Formula; Symmetry; Case; Theory; Remark; Energy of substitution [eV]
rhombohedral Al2 B2 Ca1 O7; R32, No. 155; Ga-on-Al substitution (Ga_Al), 1 in 8; r2SCAN; -; 3.2
monoclinic La1 Rh1 Sn2; C2/m, No. 12; Ba-on-La substitution (Ba_La) (14-fold site), 1 in 8; HSE06; -; 1.0
rhombohedral F1 Na3 Te1; R3̄m, No. 166; Se-on-Te substitution (Se_Te), 1 in 7; PBEsol; -; -0.3
wolframite-type MgMoO₄; P2/c, No. 13; Sc-on-Mg substitution (Sc_Mg), 1 in 4; PBEsol; -; -1.6
hexagonal Mo1 Te6 W2; P6̄m2, No. 187; Cr-on-Mo substitution (Cr_Mo), 1 in 4; rVV10; -; 0.7
Sn2S3Se; P3m1; Te substituting for S (site 4 of 6), 1 in 18; LDA; doubtful: it includes the strain energy of another functional's geometry; 0.8
tetragonal Mo1 Si2 V5; P4̄m2, No. 115; Zr-on-vanadium substitution (Zr_V) (site 1 of 2), 1 in 20; SevenNet-l3i5 (machine-learned potential); -; 0.3
Al6Ge5; R-3c; Co substituting for Al, 1 in 24; PBEsol; -; 0.9
monoclinic Cd3 Mg1 Se6 Zn2; Cm, No. 8; S-on-Se substitution (S_Se) (site 4 of 6), 1 in 18; TM; doubtful: it includes the strain energy of another functional's geometry; -0.3
monoclinic Ca2 Sr5; C2/m, No. 12; Ba-on-Ca substitution (Ba_Ca), 1 in 8; PET-OMat-S (machine-learned potential); -; 0.0
ScRh6Ga5; C2/m; Ge substituting for Ga (site 3 of 3), 1 in 15; vdW-DF2; doubtful: it includes the strain energy of another functional's geometry; 1.1
tetragonal Al1 In3 Y12; P4/mmm, No. 123; Zn-on-In substitution (Zn_In) (site 2 of 2), 1 in 6; r2SCAN+rVV10; -; 1.3
tetragonal Ca1 Ga3 Rh1; I4mm, No. 107; Li-on-Ga substitution (Li_Ga) (8-fold site), 1 in 15; r2SCAN+SOC; doubtful: it includes the strain energy of another functional's geometry; 0.5
orthorhombic Ir1 Si1 Ta1; Pnma, No. 62; Hf-on-Ta substitution (Hf_Ta), 1 in 8; optPBE-vdW; doubtful: it includes the strain energy of another functional's geometry; -0.9
orthorhombic B1 N2 Ti4; Cmcm, No. 63; C-on-N substitution (C_N), 1 in 12; r2SCAN; -; 2.0
monoclinic Ag2 Hg1 Se3 Si1 Te1; Cm, No. 8; Sb-on-Se substitution (Sb_Se) (site 2 of 2), 1 in 12; r2SCAN+D4; -; 1.3
orthorhombic Ru2 Si1; Pnma, No. 62; Li-on-Si substitution (Li_Si), 1 in 8; optB88-vdW; doubtful: it includes the strain energy of another functional's geometry; 2.0
monoclinic B6 P5 Sb1; Cm, No. 8; S-on-P substitution (S_P) (site 4 of 5), 1 in 10; PBEsol; -; 1.5
MoP2; Cmc21; Zr substituting for Mo, 1 in 12; PET-OMAD-S (machine-learned potential); -; -0.4
BeAg2SnTe4; I-42m; Cu substituting for Ag, 1 in 8; SevenNet-l3i5 (machine-learned potential); -; 0.1
NaPt3O4; Pm-3n; N substituting for O, 1 in 16; PBEsol; -; 2.2
rhombohedral Ag4 Mn3 Te8; R3̄m, No. 166; Bi-on-Mn substitution (Bi_Mn), 1 in 6; PBEsol; -; 0.4
B2 IrAl; Pm-3m; Sb substituting for Al, 1 in 16; r2SCAN; -; 4.9
trigonal C2 N3 Nb4 V1; P3m1, No. 156; Co-on-vanadium substitution (Co_V), 1 in 4; AM05; doubtful: it includes the strain energy of another functional's geometry; 2.3